DFT results

compound & symmetry & system & method & result & experimental value \\
\hline
C2I4O2Pt2 & C2/c & at 4 GPa & GW (G0W0 from r2SCAN) & theoretical smallest direct gap 2.673 eV & - \\
Mg2PbCl6 & P-31m, trigonal & under biaxial strain of +3% in the (0001) plane, other dimensions fixed & RS-DDH & theoretical smallest direct gap 6.191 eV & - \\
Cd2SnSe3S & Cm, monoclinic & uniaxial [001] strain of +3.6% & HSE06 & theoretical smallest direct gap 2.125 eV; hole mass (harmonic mean over directions) 0.467 m_e; energy relative to the unstrained cell 3.858 meV/atom; uniaxial stress, positive in tension 1.353 GPa & - \\
Sb3As5O14 & P-1 & - & HSE06 & theoretical smallest direct gap 3.578 eV & - \\
Zr3Br2Cl4 & P3m1, trigonal & - & HSEsol & theoretical smallest direct gap 1.950 eV & - \\
MgGa2O4 & Cmce, orthorhombic & - & HSEsol & theoretical smallest direct gap 3.684 eV & - \\
CCl3F3Pb & C2/m & - & BEEF-vdW & theoretical smallest direct gap 2.662 eV & - \\
RbPH & P1, triclinic & - & RS-DDH & theoretical smallest direct gap 3.881 eV & - \\
C12H8AuN5O3 & C2, monoclinic & ε_biax = +1.5% in the (001) plane & HSE06+D3(BJ) & theoretical smallest direct gap 2.402 eV; hole mass (harmonic mean over directions) 1.451 m_e & - \\
GaSCl & Amm2 & - & HSEsol & theoretical smallest direct gap 4.167 eV & - \\
CrAl & Fd-3m, cubic & under biaxial strain of +3% in the (110) plane, other dimensions fixed & HISS & theoretical smallest direct gap 1.901 eV; largest spin moment on one atom 3.471 μB & - \\
brookite TiO2 & Pbca, orthorhombic & ε_biax = +1.5% in the (001) plane & GLLB-SC & theoretical smallest direct gap 4.317 eV & unstrained TiO2 (brookite, Pbca): band gap = 3.3 eV \\